{"formula": "low-density amorphous InGaZnO4 (5.53 g/cm³)", "case": "O atom (neighbours Ga at 1.81 Å (which has 4 O), Ga at 1.86 Å (3 O), In at 2.14 Å (6 O); 3.06 Å from the defect) at an O vacancy (charge 0; the missing O was bonded to 1 Ga and 2 Zn; nearest metals Ga at 1.4 Å, Zn at 1.8 Å, Ga at 2.9 Å, Zn at 3.1 Å and Ga at 3.8 Å), broadening width 1 eV, energies corrected to reproduce the experimental peak in ZnO", "xc": "r²SCAN with a full core hole", "remark": "such values missed their lab check; a learned potential made the glass", "O K-edge absorption onset at a cross section of 0.25 Mb [eV]": 532.36, "O K-edge XAS intensity-weighted average energy (IWAE, 528–548 eV) [eV]": 538.95, "X-ray absorption peak energy Ep (O K edge, 1st of 3 peaks) [eV]": 533.7, "position of the 2nd of 3 oxygen K-edge absorption peaks [eV]": 538.4, "position of the 3rd of 3 oxygen K-edge X-ray absorption peaks [eV]": 545.2}